| formula | space group | system | functional | remark | result |
|---|---|---|---|---|---|
| SnY<sub>2</sub>CaN | #123 | neutral N self-interstitial (N<sub>i</sub>), 30 atoms per supercell | r²SCAN | - | largest shift of a host atom 0.211 Å |
| Ti3CrRu4 | P4/mmm | (110) surface, 4.3 Å film | r²SCAN | doubtful | net magnetic moment 0.23 μB/atom |